Computed values

According to RPBE//r2SCAN+rVV10, the reaction H(surface) + 1/2 F2(g) → F(surface) + 1/2 H2(g) on F-for-H exchanged 4H-SiC(000-1) (9.2 per nm²) starting from one H on every top C (lateral cell area of 0.98 nm²) (remark: r2SCAN+rVV10 missed its lab check on metals; a rebuilt layer, which a real surface needn't reach; on the hexagonally stacked one of this polytype's two terraces; this coverage is unstable against its neighbours, or a lower structure was missed) has a mean ΔE_rxn from zero up to this coverage of -2.20 eV.
According to RPBE, a single Ti adatom on Rh(111) under 3% of biaxial tension (remark: not checked against measurements) has a hopping barrier along the easiest diffusion direction of 0.281 eV.
At the PBEsol level, the band of the symmetric C-H stretch of CH3 bonded to Ir (one mode per cell) at the reacting site before the step Me* + H* → CH4 (earlier: CH4 dissociates at a bond to H) on clean Ir(111) (lateral cell size 1.0 nm²) (remark: not checked against measurements) shows an IR intensity per cell with the field normal to the surface of 1.9 km/mol.
At the HSE06 on r2SCAN geometries level, an O atom (bonded to 1 In and 2 Ga; 3.31 Å from the defect) at an O vacancy holding one H (charge +1; as H on metal; the missing O was bonded to 2 In, 1 Ga and 1 Zn; nearest metals Ga at 2.1 Å, In at 2.2 Å, Zn at 2.3 Å, In at 2.9 Å and Ga at 3.5 Å) in amorphous InGaZnO_x (In/Ga/Zn molar ratio 2/3/1) (remark: such values missed their lab check; a learned potential made the glass) shows a nuclear quadrupole coupling constant C_Q of ¹⁷O of 6.38 MHz.
According to r2SCAN, an O atom (bonded to 1 In and 2 Ga; 2.82 Å from the defect) at an O vacancy holding one H (charge +1; as H on metal; the missing O was bonded to 1 In and 2 Ga; nearest metals Ga at 1.6 Å, In at 2.2 Å, Ga at 2.8 Å, In at 3.4 Å and Ga at 3.6 Å) in a-In-Ga-O (cation ratio In:Ga = 1:1) (remark: not checked against measurements; a learned potential made the glass; includes a lasting rearrangement of the glass; without the cell's charged background, about 0.2 eV higher per unit of positive charge; with the core hole its sign may differ) has an initial-state O 1s core-level binding energy shift relative to the O average in the defect-free film of 0.30 eV and a ΔEB(O 1s, initial state) with respect to the same site in the defect-free cell of 0.16 eV.
At the r2SCAN level, Si on Ga's site with added H near the interface of Si3N4 on the polar faces of Al0.25Ga0.75N (in Al0.25Ga0.75N, 3.2 Å from the metal-polar Al0.25Ga0.75N(0001)/Si3N4 interface (no. 1)) (remark: one site in one model; the passivant doesn't stay bonded at the defect; not checked against measurements) shows a passivation energy referenced to molecular H2 (negative = exothermic, EF at mid-gap of Al0.25Ga0.75N) of 0.88 eV.
According to ωB97M-V/SMD//B3LYP-D4, the second intermediate in the aqueous cleavage of the Hf-O bond of Hf(OH)3-OY(OH)2(H2O) (a cluster model of doped or mixed HfO2) by H2O2 (keeping its O-O bond) (3 further explicit waters, etchant at 1 mol/L, a path on which the metal first binds the new group; at this point: with the bond whole and a new group other than water on the metal) has a Hf-O Wiberg bond order (bond to the leaving group) of 0.48, a central Hf atomic charge (IAO) of 1.71 e and an IAO charge q(O) of the leaving atom of -0.82 e.
According to r2SCAN on HSE06 geometries, Cu on Hf's site in HfSiO4 (I41/amd) (charge +1, spin 2, about C1 symmetry, nucleus: Cu with 5 O at 1.93 to 2.06 Å, part of the defect and with the most spin) (remark: transition-metal guests' couplings missed their lab check; a lower, rearranged state exists; the orbital term is left out, and may be large) has a dipolar ⁶³Cu hyperfine coupling A_dip (A∥ = A_iso + 2A_dip) of 6.45 MHz.
At the HSE06 ΔSCF on r2SCAN+rVV10 geometries level, a surface O atom (bonded to 2 H and Zn; donating an H bond to F, donating an H bond to O; 0.5 Å above the adsorbate-free surface's top heavy atom) beside intact adsorbed MoF6 on hydroxylated wurtzite ZnO(0001) (5.6 bridging OH/nm²) (adsorption density 0.92 nm⁻²) (remark: its lab check passed, but had no case like this; the slab has an unscreened polarization field; partly dissociated, with a bond stretched by over 18%; the slab's own field lowers the top's lines by roughly 0.2 eV against the substrate's; a bond of the surface opens) shows an EB(O 1s) (adsorbate-free surface E_vac = 0, calibrated to one experimental line) of 536.03 eV and an O 1s binding energy shift relative to the substrate peak of 2.91 eV.
At the HSE06 level, O_2Ge≡Si• near the interface of SiO2 on Ge(001) (1.1 angstroms inside the SiO2 (amorphous) from interface 2) (remark: one site in one model; one charge is only metastable; this method missed its lab check; includes rebonding) shows a 1D configuration coordinate offset ΔQ, charge states +1/-1 of 14.8 amu^½ Å.
According to BEEF-vdW on rescaled rev-vdW-DF2 geometries, Pd in place of one Al atom 4.7 Å below the Al-terminated θ-CuAl2(001) surface (remark: the same calculation in rev-vdW-DF2 missed its lab check on pure metals) has a Pd-for-Al substitution energy vs. solid palladium and aluminum of -0.80 eV.
According to rev-vdW-DF2, single Ca atom on freestanding monolayer 1H-TaS2 with an O_S substitutional defect in the upper face (adsorbed state for incidence from below) (remark: the same calculation in r2SCAN+rVV10 missed its lab check) has a signed height from the midplane of the layer, positive above of -3.19 angstrom.
At the r2SCAN level, Nb_Zr-Hf_Zr in monoclinic zirconia (charge state +1) (remark: such values missed their lab check) shows an O 1s BE(defective) − BE(pristine), initial state only, single atom, higher-valued of 2 kinds of site at 2.9 Å from the defect centre of 0.48 eV, a defect-induced change in the 1s binding energy of one oxygen atom 3.2 Å from the center of the defect (initial-state model, relative to the perfect crystal) of 0.10 eV, a defect-induced change in the 1s binding energy of one oxygen atom 3.8 Å from the center of the defect (initial-state model, relative to the perfect crystal) of 0.82 eV, an initial-state chemical shift of the O 1s binding energy with respect to the defect-free host, averaged over 2 atoms located 3.9 Å from the center of the defect of 0.10 eV, a defect-induced change in the 1s binding energy of one oxygen atom 4.0 Å from the center of the defect (initial-state model, relative to the perfect crystal) of 0.34 eV and a defect-induced change in the 1s binding energy of one oxygen atom 4.2 Å from the center of the defect (initial-state model, relative to the perfect crystal) of 0.25 eV.
At the r2SCAN-D4/SMD//B3LYP-D4 with no outer waters and a literature proton hydration energy level, the aqueous equilibrium [Mn(H3SiO4)(H2O)5]⁺ ⇌ [Mn(H3SiO4)(OH)(H2O)4] + H⁺ (ligand, in any protonation state: silicate) (remark: the same calculation in ωB97M-V/SMD missed its lab check; the method's mean absolute error on like measurements is 4.0 log units) shows an acid dissociation exponent at 25 °C of 10.4.
According to r2SCAN+rVV10, zinc blende GaN with Zn on 6.25% of the cation sites and W on 2.08% of the cation sites (stress-free, one quasi-random Ga44Zn3WN48 cell) has a unit-cell volume per cation site of 22.82 Å3.
According to r2SCAN, an In atom (bonded to 5 O; 3.56 Å from the defect) at an O vacancy with two H 3.5 and 4.1 Å away (charge 0; as two H on metals; the missing O was bonded to 1 In and 2 Ga; the metals nearest to the vacant site are Ga at 2.0 Å, In at 2.0 Å, Ga at 2.3 Å, In at 3.0 Å and In at 3.5 Å) in a-In-Ga-O (cation ratio In:Ga = 1:2) (remark: not checked against measurements; a learned potential made the glass; with the core hole its sign may differ) has an initial-state In 1s core-level binding energy shift relative to the In average in the defect-free film of 0.03 eV and a ΔEB(In 1s, initial state) with respect to the same site in the defect-free cell of -0.11 eV.
According to PBEsol, Cu substituting for Ru at the coincidence interface of RuAl(110) with Si-terminated 3C-SiC(111) (one solute atom per 1.64 nm², matched at 13:20 surface cells, rotated by 16.1°, SiC strained by 0.8% and -1.3%) (remark: the same calculation in r2SCAN missed its lab check; an idealized interface, with no sites tried inside the SiC; includes a transfer of charge that parted faces wouldn't have) has a Rice-Wang change in work of separation per solute atom, solute on the SiC fracture surface (negative if embrittling) of 0.99 eV.
At the r2SCAN+rVV10 level, the reaction As4(g) → As4* (adsorption of a growth species) on adsorbate-free AlAs(001)-c(4×4)β (periodic cell with a 1.28 nm² cross section) (remark: not checked against measurements) shows an adsorption energy (negative if bound) of -0.58 eV.
According to HSE06, Cu_i-Al_Hf in monoclinic hafnium oxide (P2_1/c, no. 14) (charge -1, spin 1/2, about C1 symmetry, nucleus: O with 4 Hf at 2.13 to 2.28 Å, 3.04 Å from the atom with the most spin) (remark: this charge is never the stable one) has an a_iso(¹⁷O) of -13.2 MHz, a ¹⁷O anisotropic hfi parameter (A∥ − a)/2 of -7.03 MHz, an e²qQ/h for ¹⁷O of -0.38 MHz, a quadrupolar asymmetry parameter ηQ of 0.60, a spin-up minus spin-down electron count in the atom's Voronoi cell of 0.068 electrons and a local s-channel spin population (PAW-sphere projection) of 0.002 electrons.
According to r2SCAN+rVV10, a single Sn adatom on W(100) (remark: the slab's magnetism may be an artefact) has a shortest distance to an W atom at the transition state of the lowest-barrier hop of 2.74 angstrom, an adatom height at the transition state of the easiest hop, relative to the clean surface's outermost atom of 2.10 angstrom, a Bader charge at the saddle point for the most favorable hop of -0.14 e and a size of the adatom's Hirshfeld spin moment at the activated state of the easiest hop of 0.02 μB.
At the HSE06 on r2SCAN geometries level, a Ga atom (neighbours O at 1.80, 1.91, 1.98, 2.03 and 2.09 Å; nearest metal Ga at 2.99 Å; 2.48 Å from the defect) at interstitial H (charge +1; as a hydroxyl; nearest metals Zn at 2.5 Å, Ga at 2.5 Å, Zn at 2.5 Å, Zn at 2.6 Å and Ga at 2.8 Å) in a-Ga-Zn-O (cation ratio Ga:Zn = 1:1) (remark: such values missed their lab check; a learned potential made the glass; includes a lasting rearrangement of the glass) shows a ⁷¹Ga quadrupole coupling C_Q (eQV_zz/h) of -13.3 MHz and a ηQ of 0.82.
At the r2SCAN level, Ag diffusion in bulk hcp Ru (remark: this method missed its lab check) shows a Qd, including any defect formation of 4.79 eV.
At the r2SCAN level, C_Si-C_N in β-silicon nitride (charge-state-specific ground-state geometry) (remark: not checked against measurements) shows an Ω_rel for q = -1 with EF at the valence-band maximum of -1.4 Å3, a relaxation volume at charge -1, Fermi level at the bottom of the conduction band of -3.7 Å3, a sensitivity of the defect formation energy to biaxial tensile strain in the (001) plane, charge state -1, electron chemical potential at the VBM of -80 meV/%, a minimum ∂E_form/∂ε over orientations, uniaxial tension along [100] with lateral relaxation, charge state -1, Fermi level at Ev of -74 meV/% and a formation energy change per unit tensile strain under [100] uniaxial stress, highest value over orientations, q = -1, EF at the valence band maximum of 43 meV/%.
According to rev-vdW-DF2, TiBr4* + H* -> TiBr3* + HBr* on Si/Ti-terminated C54 TiSi2 (131) (lattice parameters a < b < c) (remark: this method puts whole depositions too far uphill) has a ΔEr (each adsorbed species calculated separately) of 0.82 eV.